DFT results

r2SCAN run on SnAs2O4 (space group P2_1/c) finished: elastic modulus c44 = 14.8 GPa, elastic modulus c55 = 10.5 GPa, elastic modulus c66 = 18.9 GPa, elastic modulus c15 = -2.1 GPa, elastic modulus c25 = 4.8 GPa, elastic modulus c35 = -2.5 GPa
r2SCAN run on Y3CuAl2 (space group P4/mmm) finished: real part of the dielectric function at 633 nm = 5.0, imaginary relative permittivity (2nk) at 633 nm = 23
r2SCAN run on CdRhNpO6 (space group P-31c) finished: Bader volume averaged over Cd sites = 14.4 Å³, Bader volume averaged over Rh sites = 11.0 Å³, Bader volume averaged over Np sites = 14.1 Å³, Bader volume averaged over O sites = 13.0 Å³
r2SCAN run on LaSnF5 (space group C2/c) finished: energy above the ground-state hull = 151 meV atom⁻¹, E_coh per atom = 5.11 eV atom⁻¹, D_calc = 3.93 g/cm3, formation enthalpy with spin-orbit coupling = -3.452 eV atom⁻¹
r2SCAN+U run on nickel(II) arsenate (Ni3(AsO4)2) (space group P-1) finished: V_zz(As) = 4.46 ×10²¹ V/m², As quadrupolar asymmetry parameter η_Q = 0.20, magnitude of C_Q(As) = 33.5 MHz, position of the highest-frequency peak in the arsenic NQR spectrum = 16.9 MHz
HSE06 run on Ba3Ge4P6 (space group P2_1/m) finished: computed E_g (direct) = 1.12 eV, computed energy gap including spin-orbit interaction = 1.12 eV
r2SCAN run on Cr8Mn (space group I4/mmm) finished: N_3d(E_F) of Cr in states/(eV·Cr atom) = 0.30, N_3d(E_F) of Mn in states/(eV·Mn atom) = 0.47
r2SCAN run on NiRh3Pt (space group C2/m) finished: magnetization = 0.34 T, spin polarization at E_F = -5 %